According to r2SCAN+rVV10, orthorhombic CaNaAsO₄ (Cmcm) has a G of 39 GPa and a Young's modulus E of 102 GPa.
At the RPA, on RPBE's structures level, the (001) facet of tetragonal IrPd₂Al₂Bi intermetallic (P4/nmm) (sites: 2) shows an E_ads^RPA(CO) of -0.06 eV.
At the r2SCAN level, CaGe (I41/amd) shows an enthalpy of formation of -0.72 eV/atom.
At the r2SCAN level, orthorhombic MnFe₄Co₂Al intermetallic (Pmma) shows an enthalpy of formation of -0.17 eV/atom.
According to PBEsol, orthorhombic thallium lanthanum oxide (TlLaO₃) (Pnma) has a G of 35 GPa and a Young's modulus E of 95 GPa.
According to HSE06, monoclinic Bi₁₇GdSb₆TeSe₃₅ (Pm) has a calculated band-gap energy of 1.14 eV.
At the r2SCAN level, orthorhombic thorium niobium carbide (ThNbC₂) (Pnma) shows a volumetric mass density of 9.61 g/cc, a ΔE vs. competing phases of -5 meV atom⁻¹, a cohesive energy per atom of 7.45 eV/atom and a total DOS at the Fermi energy of 0.32 per eV per atom.
According to r2SCAN+rVV10, monoclinic NbPbO₃F (100) (P2₁/c) has an ionization potential of 7.39 eV.